Q: What does r2SCAN give for monoclinic Hf2AuGa3 (space group No. 8)?
A: The computed bandgap is 0.0 eV.

Q: What does r2SCAN give for rhombohedral Ba3CdIrO6 (space group No. 167)?
A: The computed bandgap is 0.1 eV.

Q: What does r2SCAN+rVV10 give for monoclinic La6SiTe5 (space group No. 12)?
A: The computed bandgap is 0.0 eV.

Task: estimate the HSE06 result for monoclinic ThTe2Cl2 (space group No. 12).
Answer: computed bandgap 0.0 eV

Q: What does HSE06 give for monoclinic Na2Cr2VSe6 (space group No. 12)?
A: The computed bandgap is 0.0 eV.

Task: estimate the HSE06 result for triclinic Mn5(SO4)(OH)8 (space group No. 2).
Answer: computed bandgap 3.7 eV

Task: estimate the r2SCAN result for tetragonal Ba3U2P2O5 (space group No. 139).
Answer: computed bandgap 0.8 eV

Task: estimate the HSE06 result for tetragonal CrTiWO6 (space group No. 102).
Answer: computed bandgap 1.1 eV